Formula	Space group	Theory	Remark	Top optical phonon [cm⁻¹]
Li2NiGe3O8	P4332	r2SCAN+U	without LO-TO splitting	704
Fe₂BP₃O₁₂	P6₃/m, No. 176	r2SCAN+U	without LO-TO splitting	1398